1. gas-phase oxidative addition Ru(C2H5)Cp(CO) + SiH2Cl2 → Ru(SiH2Cl)(C2H5)CpCl(CO): transition-state theory with Eckart tunneling on ωB97M-V//ωB97X-D3(BJ) (remark: this method missed its lab check on rates; part of the path wasn't followed, so the barrier may be higher; may be far slower at low pressure) log₁₀ of the second-order rate constant (cm³ molecule⁻¹ s⁻¹) in the infinite-pressure limit at 100 °C -18.3, log₁₀ of the second-order rate constant (cm³ molecule⁻¹ s⁻¹) in the infinite-pressure limit at 200 °C -17.7, log₁₀ of the second-order rate constant (cm³ molecule⁻¹ s⁻¹) in the infinite-pressure limit at 300 °C -17.3, log₁₀ of the second-order rate constant (cm³ molecule⁻¹ s⁻¹) in the infinite-pressure limit at 400 °C -17.0